Simulation summary

Within ωB97M-V/SMD//B3LYP-D4 with no outer waters, [Ni(C3H4N2)2(H2O)4]²⁺(aq) (octahedral, triplet, ligand bound by 2 ring N, protonated at ring N ×2; ligand, in any protonation state: imidazole) is found to have a Wiberg bond order from Ni to the ligand's ring N of 0.24, a lowest Wiberg bond order from Ni to water of 0.14 and a highest Wiberg bond order from Ni to water of 0.15.